Computed values

Formula & System & Method & Remark & Result \\
\hline
bare TiN(100) slab & reaction Hf(MeCp)2Me2 → C14H19Hf* + H* (by C-H scission, with the H going to the surface's N; Hf(MeCp)2Me2 = dimethylbis(methylcyclopentadienyl)hafnium), 1.78 nm² periodic slab model & RPBE//r2SCAN+rVV10 & r2SCAN+rVV10 missed its lab check on barriers & energy barrier with respect to the adsorbed state 1.55 eV; ΔE‡ relative to the separated reactants 2.14 eV \\
amorphous Al$_2$O$_3$ with 7.2 OH/nm² & MoCl5 adsorbed on a full inhibitor layer of phenylphosphonic acid (bound by PhPO3H2 + OH* → PC6H6O3* + H2O; 3.6 per nm²), less one molecule per cell,, 1.11 nm² periodic slab model & transition-state theory on r2SCAN+rVV10 & not checked against measurements; one patch of a glass that a learned potential made; the reference layer relaxed to a lower form; the slab has a lower form; with estimated vibrations & Arrhenius activation energy of molecular desorption at 400 °C 1.13 eV; log10(ν$_{des}$ / s⁻¹) for desorption of the intact molecule at 400 °C 19.3; 250 °C rate constant for desorption as the intact molecule, as log10(k/s⁻¹) 8.4; 400 °C rate constant for desorption as the intact molecule, as log10(k/s⁻¹) 10.8; 550 °C rate constant for desorption as the intact molecule, as log10(k/s⁻¹) 12.3 \\
disordered RuO2 layer on Ru(0001), with 3.8 OH per nm² (a model of ruthenium's native oxide) & reaction C4H12NSi* + H2 → C4H13NSi + H* at a full inhibitor layer of bis(dimethylamino)dimethylsilane (bound by SiMe2(NMe2)2 + H* → SiC4H12N* + C2H7N; 1.9 per nm²), 1.57 nm² cell, gas at 10 Pa & transition-state theory on rev-vdW-DF2//r2SCAN+rVV10 & r2SCAN+rVV10 missed its lab check on layers' densities and losses; its electronic state is in doubt; one patch of a glass that a learned potential made; the reference surface relaxed to a lower form; with estimated vibrations & log10 of the forward rate constant from the adsorbed state (s⁻¹) at 250 °C -6.9 \\
amorphous HfO$_2$ with 6.7 OH/nm² & reaction O-H* + GaCl3 → O-GaCl2* + HCl, 1.19 nm² periodic slab model & r2SCAN+rVV10 & this method missed its lab check on barriers; a lower path may exist; includes a surface proton's move; one patch of a glass that a learned potential made; the products lie above the transition state; the saddle covers only an earlier part of the step & energy barrier with respect to the adsorbed state 1.17 eV \\
bare (0001) face of ruthenium & reaction Al(iBu)3 → Al(iBu)2* + iBu* (Al(iBu)3 = triisobutylaluminium) at a full inhibitor layer of butanethiol (bound by BuSH → C4H9S* + ½ H2; 5.7 per nm²), less one molecule per cell,, in-plane cell area 1.57 nm², pressure of the gas 10 Pa & transition-state theory on r2SCAN+rVV10 & not checked against measurements; from a constrained structure, not a true saddle; the final products' energy is unknown; with estimated vibrations & log₁₀ of the net reaction rate per surface site (s⁻¹) at 150 °C, side reactions ignored -39.4; log₁₀ of the net reaction rate per surface site (s⁻¹) at 250 °C, side reactions ignored -32.4; log₁₀ of the net reaction rate per surface site (s⁻¹) at 350 °C, side reactions ignored -27.5 \\
amorphous Si3N4 with 4.3 NH2 and 4.3 NH per nm² & reaction N-[C6H12BO2]* + Hf(NMe2)4 → N-Hf(NMe2)3* + [C6H12BO2]NMe2 (Hf(NMe2)4 = tetrakis(dimethylamido)hafnium) at a full inhibitor layer of pinacolborane (bound by HBpin + H* → BC6H12O2* + H2; 1.7 per nm²), less one molecule per cell,, 1.16 nm² cell & optB88-vdW//r2SCAN+rVV10 & not checked against measurements; its edge-sharing tetrahedra may be unusually reactive; one patch of a glass that a learned potential made; the slab has a lower form & ΔE‡ relative to the separated reactants 0.91 eV; reaction energy with the products still adsorbed, referenced to the separated reactants 0.15 eV; reaction energy between isolated reactants and isolated products -0.59 eV \\
bare (110) face of tungsten & reaction Hf(NMe2)4 → C8H23HfN4* + H* (by C-H scission; Hf(NMe2)4 = tetrakis(dimethylamido)hafnium) at a full inhibitor layer of diethyl disulfide (bound by Et2S2 → 2 C2H5S*; 2.7 per nm²), 1.48 nm² periodic slab model & r2SCAN+rVV10 & not checked against measurements; a product has no bond to the surface, and might desorb; the inhibitors move aside, over an unknown barrier & reaction energy with the products still adsorbed, referenced to the separated reactants 0.59 eV \\
amorphous SiO2 with 4.1 OH per nm² & MoO2Cl2 adsorbed on a full inhibitor layer of octylphosphonic acid (bound by OctPO3H2 + OH* → PC8H18O3* + H2O; 4.1 per nm²), 1.45 nm² cell, gas at 10 Pa & transition-state theory on rev-vdW-DF2//r2SCAN+rVV10 & not checked against measurements; one patch of a glass that a learned potential made; the slab has a lower form; with estimated vibrations & log₁₀ of the equilibrium fractional surface coverage of the undissociated molecule at 400 °C, reactions excluded -10.0 \\
amorphous WO3 with 4.1 OH per nm² (a model of tungsten's native oxide) & reaction O-[C5H13O2Si]* + MoCl5 → O-MoCl4* + [C5H13O2Si]Cl at a full inhibitor layer of trimethoxy(propyl)silane (bound by Si(nPr)(OMe)3 + H* → SiC5H13O2* + CH4O; 2.0 per nm²), less one molecule per cell,, 1.46 nm² cell & r2SCAN+rVV10 & an unconfirmed saddle; one patch of a glass that a learned potential made & atoms-in-molecules (AIM) charge of the reacting O atom at the transition state -0.99 e; atoms-in-molecules (AIM) charge of the reacting Si atom at the transition state 3.10 e; atoms-in-molecules (AIM) charge of the reacting Mo atom at the transition state 2.23 e; atoms-in-molecules (AIM) charge of the reacting Cl atom at the transition state -0.66 e \\
hydroxylated hexagonal La2O3(0001), with 10.0 OH per nm² & reaction Ru(dmbd)(CO)3 → RuC9H10O3* (in which the surface's O-H bond parts; Ru(dmbd)(CO)3 = tricarbonyl(2,3-dimethylbutadiene)ruthenium), 1.20 nm² cell & HSE06-D3(BJ)//r2SCAN+rVV10 & r2SCAN+rVV10 missed its lab check on barriers; the slab has a lower form; the surface has many forms, and lower ones may exist & energy barrier with respect to the adsorbed state 0.70 eV; ΔE‡ relative to the separated reactants -0.33 eV \\
bare Co(0001) & reaction CoCp(CO)2 → Co(CO)2* + C5H5* (CoCp(CO)2 = dicarbonyl(cyclopentadienyl)cobalt) at a full inhibitor layer of (dimethylamino)trimethylsilane (bound by SiMe3(NMe2) → SiC5H14N* + ½ H2; 2.0 per nm²), less one molecule per cell,, 1.47 nm² cell & r2SCAN+rVV10 & not checked against measurements; other bonds change too & reaction energy with the products still adsorbed, referenced to the separated reactants -2.65 eV \\
bare (111) face of copper & reaction C4H11O3Si* + H2O → Si(nBu)(OH)3 + OH* at a full inhibitor layer of butyltrihydroxysilane (bound by Si(nBu)(OH)3 → SiC4H11O3* + ½ H2; 5.4 per nm²), 1.48 nm² periodic slab model & r2SCAN+rVV10 & - & atoms-in-molecules (AIM) charge of the reacting H atom at the transition state 0.64 e \\